First-principles data

## Y6S5 in C2/m, (001) surface, ending in half a plane of S over 3 Y
r²SCAN results
outer atoms move out from slab middle (S): -0.04 Å